compound, symmetry, theory, result
K3Co4F13, #139, r2SCAN, theoretical bandgap energy 0.1 eV
Ba2SrWO6, #87, r2SCANh, magnetization M 0.0 μB/atom
Li3CuS4, I-42m, r2SCANh, magnetization M 0.0 μB/atom
Cl8O7, #1, r2SCAN+D4, magnetization M 0.0 μB/atom